Simulation summary

We ran RPBE-D3//r²SCAN+rVV10 on adsorbed O3 on fluorinated monoclinic-phase HfO2(001) with a bridging F density of 7.6 nm⁻² (adsorbed as the whole molecule, 0.95 per square nanometre) (remark: not checked against measurements; one of several forms of this termination; the surface is metastable, as it has a lower form) and found that its adsorption energy (negative if bound) is -0.32 eV.
We ran RPBE//rev-vdW-DF2 on an adlayer of TiCp on Si-terminated TiSi(210) (axes b < c < a) (1.95 nm² cell) (remark: not checked against measurements; the program warned about an electronic state) and found that its mean reaction energy per adsorbate for forming the adlayer from Ti(s), CH4(g) and H2(g), at 4.1 nm⁻² is 6.02 eV.